DFT results

Compound, Symmetry, Case, Functional, Result
Cs3Ba2SbBr4, "R-3m, rhombohedral", temperature: 300, "Boltzmann equation in PET-MAD, on a structure that the potential relaxed and DFT didn't", "average lattice thermal conductivity at 300 K from the Boltzmann transport equation with a machine-learned potential 0.41 W/m·K; κL along the highest-κL direction (BTE, MLIP, 300 K) 0.44 W/m·K; phonon thermal conductivity κph in the direction where it is lowest, from the Boltzmann equation with an ML potential at 300 K 0.35 W/m·K; κL,max/κL,min at 300 K (MLIP, BTE) 1.27; κL,avg (300 K, isotopically pure, BTE, MLIP) 0.41 W/m·K; MLIP-predicted mean relative line width of the phonon modes at 300 K from the Peierls-Boltzmann equation 7.1 %"
Ba5Te4Se, I4/m, temperature: 300, Boltzmann equation in PET-OMat (on a structure that the potential relaxed and DFT didn't), "average lattice thermal conductivity at 300 K from the Boltzmann transport equation with a machine-learned potential 2.70 W/m·K; κL along the highest-κL direction (BTE, MLIP, 300 K) 2.80 W/m·K; phonon thermal conductivity κph in the direction where it is lowest, from the Boltzmann equation with an ML potential at 300 K 2.70 W/m·K; κL,max/κL,min at 300 K (MLIP, BTE) 1.04; κL,avg (300 K, isotopically pure, BTE, MLIP) 2.80 W/m·K; MLIP-predicted mean relative line width of the phonon modes at 300 K from the Peierls-Boltzmann equation 1.8 %"
AlPO4, "Cmcm, orthorhombic", temperature: 300, Boltzmann equation in PET-MAD (on a structure that the potential relaxed and DFT didn't), "average lattice thermal conductivity at 300 K from the Boltzmann transport equation with a machine-learned potential 15.80 W/m·K; κL along the highest-κL direction (BTE, MLIP, 300 K) 18.80 W/m·K; phonon thermal conductivity κph in the direction where it is lowest, from the Boltzmann equation with an ML potential at 300 K 10.2 W/m·K; κL,max/κL,min at 300 K (MLIP, BTE) 1.84; κL,avg (300 K, isotopically pure, BTE, MLIP) 15.80 W/m·K; MLIP-predicted mean relative line width of the phonon modes at 300 K from the Peierls-Boltzmann equation 1.4 %"
LaYO3, "R3c, rhombohedral", temperature: 300, "Boltzmann equation in PET-MAD, on a structure that the potential relaxed and DFT didn't", "average lattice thermal conductivity at 300 K from the Boltzmann transport equation with a machine-learned potential 6.92 W/m·K; κL along the highest-κL direction (BTE, MLIP, 300 K) 7.23 W/m·K; phonon thermal conductivity κph in the direction where it is lowest, from the Boltzmann equation with an ML potential at 300 K 6.29 W/m·K; κL,max/κL,min at 300 K (MLIP, BTE) 1.15; κL,avg (300 K, isotopically pure, BTE, MLIP) 6.92 W/m·K; MLIP-predicted mean relative line width of the phonon modes at 300 K from the Peierls-Boltzmann equation 2.4 %"
KZnAs, "P63/mmc, hexagonal", temperature: 300, "Boltzmann equation in PET-MAD, on a structure that the potential relaxed and DFT didn't", "average lattice thermal conductivity at 300 K from the Boltzmann transport equation with a machine-learned potential 4.62 W/m·K; κL along the highest-κL direction (BTE, MLIP, 300 K) 6.15 W/m·K; phonon thermal conductivity κph in the direction where it is lowest, from the Boltzmann equation with an ML potential at 300 K 1.56 W/m·K; κL,max/κL,min at 300 K (MLIP, BTE) 3.93; κL,avg (300 K, isotopically pure, BTE, MLIP) 4.71 W/m·K; MLIP-predicted mean relative line width of the phonon modes at 300 K from the Peierls-Boltzmann equation 1.5 %"
Cs2BeSiO4, C2, temperature: 300, "Boltzmann equation in PET-MAD, on a structure that the potential relaxed and DFT didn't", "average lattice thermal conductivity at 300 K from the Boltzmann transport equation with a machine-learned potential 4.76 W/m·K; κL along the highest-κL direction (BTE, MLIP, 300 K) 12.76 W/m·K; phonon thermal conductivity κph in the direction where it is lowest, from the Boltzmann equation with an ML potential at 300 K 0.72 W/m·K; κL,max/κL,min at 300 K (MLIP, BTE) 17.82; κL,avg (300 K, isotopically pure, BTE, MLIP) 4.79 W/m·K; MLIP-predicted mean relative line width of the phonon modes at 300 K from the Peierls-Boltzmann equation 4.5 %"
Cs6GaSb3, "P21/m, monoclinic", temperature: 300, "Boltzmann equation in PET-MAD, on a structure that the potential relaxed and DFT didn't", "average lattice thermal conductivity at 300 K from the Boltzmann transport equation with a machine-learned potential 0.32 W/m·K; κL along the highest-κL direction (BTE, MLIP, 300 K) 0.36 W/m·K; phonon thermal conductivity κph in the direction where it is lowest, from the Boltzmann equation with an ML potential at 300 K 0.29 W/m·K; κL,max/κL,min at 300 K (MLIP, BTE) 1.24; κL,avg (300 K, isotopically pure, BTE, MLIP) 0.32 W/m·K; MLIP-predicted mean relative line width of the phonon modes at 300 K from the Peierls-Boltzmann equation 4.3 %"
TaO2Cl, Cmcm, temperature: 300, "Boltzmann equation in PET-MAD, on a structure that the potential relaxed and DFT didn't", "average lattice thermal conductivity at 300 K from the Boltzmann transport equation with a machine-learned potential 6.05 W/m·K; κL,avg (300 K, isotopically pure, BTE, MLIP) 6.07 W/m·K; MLIP-predicted mean relative line width of the phonon modes at 300 K from the Peierls-Boltzmann equation 5.1 %; ratio of coherences' conductivity κC to total lattice thermal conductivity at 300 K (Boltzmann equation, machine-learned force field) 5 %; four-phonon scattering fraction for heat-carrying phonons at 300 K (BTE, MLIP) 13 %; Λ at κ_cum/κL = 0.5 (MLP-based phonon BTE, 300 K) 17.4 nm"